Computed values

crystal & symmetry & theory & result \\
\hline
C$_{16}$H$_{14}$BrNO$_{2}$S$_{2}$ & P$\bar{1}$ & r²SCAN+rVV10 & field gradient Vzz (N) -7.51 ×10²¹ V/m²; field gradient's asymmetry (N) 0.15; quadrupole coupling size (N) 3.71 MHz; highest NQR line (N) 2.92 MHz; field gradient Vzz (Br) 74.7 ×10²¹ V/m²; field gradient's asymmetry (Br) 0.09 \\
Na$_{2}$CuSiS$_{4}$ & I$\bar{4}$ & r2SCAN meta-GGA & electrons per atom (filled shells, Cu 3d) 9.5; band centre from the valence band top (filled shells, Cu 3d) -2.48 eV; electrons per atom (filled shells, Si 3p) 2.2; electrons per atom (filled shells, S 3p) 4.9; band centre from the valence band top (filled shells, S 3p) -2.47 eV \\
Y$_{5}$Si$_{2}$As$_{2}$ & Cmce & r2SCAN meta-GGA & reflectance (450 nm) 37 %; reflectance (550 nm) 41 %; reflectance (633 nm) 43 %; reflectance (650 nm) 43 % \\
Sc$_{4}$Rh$_{7}$Ge$_{6}$ & Im$\bar{3}$m & r2SCAN meta-GGA & volume 15.8 Å³ per atom \\